DFT results

VPt2S4Te2 (space group C2/m) | HSE06+D3(BJ) | calculated electronic band gap: 0.0 eV
Hf2ZrNi (space group P4/mmm), (110) slab, 4.5 Å film | PBEsol+DMFT | calculated electronic band gap: 0.0 eV
V7W2Mo2 (space group C2/m), (100) slab, 5.4 Å film | HSE06 | calculated electronic band gap: 0.0 eV
CdZn3S2Se2 (space group Cm), (010) slab, 5.9 Å film | HSE06 | calculated electronic band gap: 3.0 eV
TlIn4I5 (space group Immm), (100) slab, 7.2 Å film | HSE03 | calculated electronic band gap: 1.6 eV
Fr3CsH4O4 (space group P1) | HSE12s | calculated electronic band gap: 4.8 eV
Rb2TiF5 (space group Immm), (010) slab, 6.3 Å film | HSE06 | calculated electronic band gap: 1.7 eV
CdMg3Zn2Te6 (space group Cm) | LDA | calculated electronic band gap: 1.4 eV
KLi2NiO2 (space group I4/mmm) | HSE06 (remark: doubtful) | calculated electronic band gap: 3.4 eV
Ba2Y2Ge2O (space group I4/mmm), (100) slab, 4.6 Å film | r2SCAN+D3(BJ) (remark: doubtful: the gap is so narrow that the bands may be crossed or inverted) | calculated electronic band gap: 0.0 eV
MnPtCu2 (space group I4/mmm) | HSE06 | calculated electronic band gap: 0.0 eV
Y2SSe2 (space group C2/m) | PBEsol | calculated electronic band gap: 1.1 eV